HfMg6O8 (Fm-3m, #225)
functional: r2SCAN meta-GGA
magnetic moment per atom: 0.00 μB per atom

Ca7CuO48Pt24 (Cmmm, #65)
functional: r2SCAN meta-GGA
remark: the magnetic order is undecided
magnetic moment per atom: 0.01 μB per atom

MnPt6W (P4/mmm, #123)
functional: r2SCAN meta-GGA
magnetic moment per atom: 0.00 μB per atom

MnPd3 (P4/mmm)
functional: r2SCAN meta-GGA
magnetic moment per atom: 0.00 μB per atom